Calculated properties

Compound & Space group & Case & Functional & Remark & Result & measured \\
\hline
CsTlF3 & Pm-3m & - & SevenNet-0 (machine-learned potential) & without LO-TO splitting & ω$_{max}$(Γ) 230 cm^-1 & - \\
orthorhombic perovskite strontium zirconium trioxide & Pnma & +1.5% biaxial strain in the (001) plane & PBEsol & - & length of lattice vector a 5.903 Å; lattice parameter b 8.285 Å; unit-cell parameter c 5.687 Å; volumetric mass density 5.417 g cm⁻³; average nearest-neighbor distance 2.182 Å; shortest O–X distance (X in the first shell) 2.095 Å & SrZrO3 (perovskite, Pnma): a = 4.101 Å (on the paper's own axes); unstrained SrZrO3 (orthorhombic-I perovskite, Pnma): density = 5.46 g/cm³ (298 K, theoretical density) \\